At the CCSD(T)//ωB97X-D3(BJ) level, the process e⁻ + FSO3H → SO2F⁻ + OH (DEA, gas phase) (parent molecule: fluorosulfonic acid) (remark: not checked against measurements) shows a thermochemical threshold energy at 0 K of 0.06 eV.
At the DFT (r2SCAN) level, a Ga atom (neighbours O at 1.91, 1.91, 1.91 and 1.92 Å; nearest metal Ga at 2.90 Å; 1.66 Å from the defect) at an O vacancy (charge +1; the missing O was bonded to 3 Ga; nearest metals Ga at 1.7 Å, Ga at 2.0 Å, Ga at 2.3 Å, Ga at 3.3 Å and Ga at 3.3 Å) in Ga2O3 with an amorphous structure (remark: a learned potential made the glass; this form is never the stable one in HSE06) shows a net s spin on the atom (in its PAW sphere) of 0.034 electrons, a net p spin on the atom (in its PAW sphere) of 0.046 electrons and a net d spin on the atom (in its PAW sphere) of 0.017 electrons.
According to r2SCAN+rVV10, Na adatom on free-standing single-layer 1H-MoS2 with a 21.8° tilt boundary of 5- and 7-fold rings containing Mo-Mo bonds (relaxed adsorption geometry) (remark: this method missed its lab check) has a distance from the sheet's mid-plane of 3.02 Å.
According to r2SCAN+rVV10, the reaction NH2* + CF3C2H4SH → C3H4F3S* + NH3 on amorphous Si3N4, surface groups: 4.3 NH2/nm² + 4.3 NH/nm² (surface cell area 1.16 nm²) (remark: its edge-sharing tetrahedra may be unusually reactive; one patch of a glass that a learned potential made; the slab has a lower form) has a length of the new Si-S bond in the product of 2.17 Å.
According to r2SCAN ΔSCF on r2SCAN+rVV10 geometries, a C atom (in C6H5CoO; bonded to H, 2 C and Co; one of 5 alike) of the adsorbed product of the step CoCp(CO)2 → Co(C5H5)(CO)* + CO* on bare W(110) (coverage 0.88 per nm²) (remark: its lab check passed, but had no case like this; the product may have lower forms) has a core-level C 1s binding energy (from the Fermi level, calibrated to one measured line) of 284.47 eV.
At the r2SCAN+rVV10 level, the reaction [C5H7O2]* + Mo(NMe2)4 → NMe2* + [C5H7O2]Mo(NMe2)3* (Mo(NMe2)4 = tetrakis(dimethylamido)molybdenum) at a full inhibitor layer of acetylacetone (enol) (bound by Hacac → C5H7O2* + ½ H2; 3.3 per nm²), less one molecule per cell, on clean (110) facet of Mo (surface cell area 1.54 nm²) (remark: not checked against measurements; an unconfirmed saddle; the reference layer relaxed to a lower form) shows a transition-state energy (relative to the separated reactants) of 2.20 eV and an activation barrier (from the adsorbed state) of 3.12 eV.
According to RPBE//r2SCAN+rVV10, the reaction AsH2C(CH3)3(g) → AsHC(CH3)3* + H* (dissociative adsorption) at neighbouring atoms of two dimers in one row (bare Ge and bare Ge) on clean germanium (001) surface with a 2×1 reconstruction (2.56 nm² supercell) (remark: not checked against measurements) has an adsorption energy before reaction (negative if bound) of -0.25 eV and a reaction energy (from the separated reactants to the product) of -0.38 eV.
According to r2SCAN+rVV10, an Pt(100) substrate with a pseudomorphic Cu coating (1 ML thick) has a work function of 4.45 eV, a shortest distance from the first layer to substrate Pt of 2.56 Å, a Bader charge per atom of the first layer of 0.24 e, a magnitude of the top layer's Hirshfeld spin moment per atom of 0.01 μB and a top layer's d-band centre relative to the Fermi level of -1.92 eV.
At the r2SCAN+rVV10 level, one NO molecule in OSG (SiCOH) with a Si-CH2-Si to Si-O-Si ratio of 1:3 (Si32C16O48H32 cell) (at rest in the lowest-energy site of one cell, centered 2.93 Å from the nearest atom of the pristine glass, shortest contact N–O 2.76 Å) (remark: the glass is a bond-switching model; the search can miss sites where the gas takes an electron or reacts) shows a harmonic wavenumber of the guest with the glass held still (highest mode) of 1980 cm-1, a harmonic wavenumber of the guest with the glass held still (2nd highest mode) of 180 cm-1, a harmonic wavenumber of the guest with the glass held still (3rd highest mode) of 100 cm-1, a harmonic wavenumber of the guest with the glass held still (4th highest mode) of 90 cm-1, a harmonic wavenumber of the guest with the glass held still (5th highest mode) of 50 cm-1 and a harmonic wavenumber of the guest with the glass held still (6th highest mode) of 50 cm-1.
At the LDA on r2SCAN+rVV10 geometries level, the 180° domain wall on (21-30) in wurtzite MgSe (an IDB* with a kink every 2½ cells, whose step moves those kinks, at -3% biaxial strain across the polar axis) (remark: not checked against measurements) shows a wall energy of 120 mJ/m² and a barrier for the whole wall to move one step of 83.9 mJ/m².
According to rev-vdW-DF2//r2SCAN+rVV10, the reaction O-H* + AlMe2(OiPr) → O-AlMe(OiPr)* + CH4 (AlMe2(OiPr) = isopropoxodimethylaluminium) on amorphous SiO2 with 4.1 OH per nm² (1.45 nm² cell) (remark: r2SCAN+rVV10 missed its lab check on barriers; one patch of a glass that a learned potential made; the slab has a lower form) has a transition-state energy (relative to the separated reactants) of -1.02 eV.
According to r2SCAN with HSE06 band edges + a polaron self-interaction correction, interstitial sodium (Na_i) in HfZrO4 (HZO) (P21) (atomically ordered alloy) (remark: the carriers may be the host's own; a lower state may be missing; such peaks were too low in GaN) has an emission peak if radiative (hole capture at charge 0) of 3.87 eV.
According to optB88-vdW//rev-vdW-DF2, the reaction Ir(acac)3(g) + 45/4 O2(g) → Ir(s) + 9 CO2(g) + 6 CO(g) + 6 H2(g) + 9/2 H2O(g) (acac: acetylacetonate) (remark: this method missed its lab check, putting depositions too far uphill) has an electronic reaction energy of -37.70 eV, a reaction free energy with each gas at 1 bar (200 °C) of -47.88 eV, a reaction free energy with each gas at 1 bar (300 °C) of -49.70 eV and a reaction free energy with each gas at 1 bar (400 °C) of -51.54 eV.
According to rev-vdW-DF2, the reaction Ni(dmap)2(g) + SiHCl3(g) + H2(g) → NiSi(s) + CH3N(CH3)CH2C(CH3)O(g) + CH3CHCH2(g) + CH3NCH2(g) + 3 HCl(g) + H2O(g) (dmap: 1-dimethylamino-2-propoxide) (remark: this method missed its lab check, putting depositions too far uphill) has an electronic reaction energy of 2.75 eV, a reaction free energy with each gas at 1 bar (200 °C) of -1.07 eV, a reaction free energy with each gas at 1 bar (300 °C) of -1.79 eV and a reaction free energy with each gas at 1 bar (400 °C) of -2.52 eV.
At the PBEsol on HSE06 geometries level, the silicon–vacancy complex (SiGa–VGa) in InGaZnO4 (IGZO) (P2/m) (Ga and Zn ordered in rows, charge -1, spin 1/2, about C1 symmetry, nucleus: In with 6 O at 2.09 to 2.29 Å, 4.83 Å from the atom with the most spin) (remark: this charge is never the stable one) shows a quadrupole coupling eQVzz/h of ¹¹⁵In of 210 MHz and a net spin on the atom (in its Voronoi cell) of 0.000 electrons.
According to DFT (r2SCAN), the Si vacancy on Mo/Si-terminated A15 Mo3Si(100) (unreconstructed surface, lowest-energy termination) (remark: not checked against measurements; a lower path may exist) has a Vineyard attempt frequency (along the faster of two perpendicular surface axes) of 380 THz and a magnitude of the saddle's imaginary frequency (along the faster of two perpendicular surface axes) of 2.3 THz.